Simulation summary

Within r²SCAN+rVV10, a vacancy of B beside a vacancy of N in free-standing monolayer h-BN (remark: the conduction band edge is a weakly bound state; an unsure charge correction; such values missed their lab check) is found to have a double acceptor level (1-/2-) below Ec of -0.65 eV. a substitutional chlorine impurity (Cl_O) in amorphous InGaZnO4 prepared by melt quenching at 3 K/ps (averaged over sites) was studied in HSE06 (remark: a learned potential made the glass; not checked against measurements; some of its traps are shallow in r2SCAN, and may ionise in a larger cell), where its transition level (1+/1-) below Ec equals -0.79 eV. Within r²SCAN, oxygen interstitial (O_i) in a-In-Ga-Zn-O with In:Ga:Zn = 3:1:1 (peroxo site (q = 0 geometry), O(1)–In 2.19/2.25 Å, O(2)–Zn 2.05 Å, O(2)–In 2.23 Å) (remark: a learned potential made the glass; not checked against measurements, and a related check on crystals missed; the RPA puts such levels lower in energy; one site in one model; includes a lasting rearrangement of the glass) is found to have a transition level (0/2-) below Ec of 0.53 eV. Within HSE06, F_O in amorphous In-Ga oxide (In:Ga = 1:2) (site: O, original coordination: 4 Ga (1.88, 1.94, 2.03, 2.07 Å)) (remark: a learned potential made the glass; not checked against measurements; one site in one model; includes a lasting rearrangement of the glass) is found to have a transition level (1+/1-) below Ec of -0.57 eV. Within HISS, a substitutional nitrogen impurity (N_O) in amorphous In-Ga-Zn-O of composition In:Ga:Zn = 1:1:4 (site: O, original coordination: 4 Zn (1.94, 1.99, 2.01, 2.02 Å)) (remark: a learned potential made the glass; not checked against measurements, and a related check on crystals missed; a single hole may be bound too weakly; one site in one model; may include the glass's own relaxation; includes a lasting rearrangement of the glass) is found to have a donor level (1+/0) below Ec of 0.96 eV and a donor level (1+/0) above Ev of 2.34 eV. interstitial O2 in amorphous In-Zn-O (In:Zn = 1:1) (at a site beside a void where it rests at charge 0 as a triplet O2 molecule, with O bonded to In at 2.60 Å, and O bonded to Zn at 2.29 Å, Zn at 2.40 Å) was studied in HISS (remark: a learned potential made the glass; not checked against measurements, and a related check on crystals missed; one site in one model; includes a lasting rearrangement of the glass), where its acceptor level (0/1-) below Ec equals 1.52 eV and its double acceptor level (1-/2-) below Ec equals 0.52 eV. Cl on O's site in amorphous In-Ga-Zn oxide (In:Ga:Zn = 4:1:1) (at an O site originally bonded to In at 2.11 Å, In at 2.11 Å, In at 2.11 Å) was studied in r²SCAN (remark: a learned potential made the glass; not checked against measurements; one site in one model; may include the glass's own relaxation; in a larger cell the conduction band may take its electrons), where its transition level (1+/1-) below Ec equals -0.95 eV. Within r²SCAN, interstitial O in amorphous In-Ga-Zn oxide (In:Ga:Zn = 5:1:3) (at a site where it rests at charge 0 as a peroxide ion, with O bonded to Ga at 2.03 Å, Zn at 2.14 Å, In at 2.37 Å, and O bonded to Zn at 2.13 Å, Zn at 2.21 Å, In at 2.31 Å) (remark: a learned potential made the glass; not checked against measurements, and a related check on crystals missed; a single hole may be bound too weakly; one site in one model) is found to have an acceptor level (0/1-) below Ec of 0.39 eV, a double acceptor level (1-/2-) below Ec of 0.61 eV, an acceptor level (0/1-) above Ev of 0.71 eV and a double acceptor level (1-/2-) above Ev of 0.49 eV.